Q: What does r2SCAN+rVV10 give for As2S3 in C2/m (on the lattice of As2Se3) (remark: without LO-TO splitting)?
A: The top zone-centre optical mode is 346 cm⁻¹.

Task: estimate the PBEsol result for a 2D slab of ZrSeTe (constrained to the MoSeTe lattice) (remark: doubtful).
Answer: workfunction 5.08 eV

Task: estimate the LDA result for ZrSiTe in P4/nmm (-0.5% biaxial strain in the (100) plane) (remark: without LO-TO splitting).
Answer: top zone-centre optical mode 342 cm⁻¹

Task: estimate the PET-OMat-S (machine-learned potential) result for RuCoPdSi6 in Imm2.
Answer: bulk modulus B 144 GPa

Task: estimate the HSE06@PBE result for Al3PAs2 in I-4m2 (-2.25% uniaxial strain along [100], other dimensions held).
Answer: theoretical minimum direct band gap 2.392 eV

Q: What does PBEsol give for TiPdZn2 in Fm-3m?
A: The cell length a is 6.085 Å, the crystal density is 8.403 g/cm^3, the mean nearest-neighbour (NN) spacing is 2.635 Å, the shortest Zn nearest-neighbour distance is 2.635 Å and the distance from zinc to the furthest atom in its first coordination sphere is 2.635 Å.

Q: What does r2SCAN give for LiVC2O6 in R-3?
A: The magnetic moment per atom is 0.20 μ_B/atom.

Q: What does PBEsol give for Sr2BN2Cl in R-3m (on the lattice of Sr2BN2Br)?
A: The mean nearest-neighbour (NN) spacing is 2.050 Å and the ⟨d_NN⟩ (Cl site, 6-fold coordination) is 3.219 Å.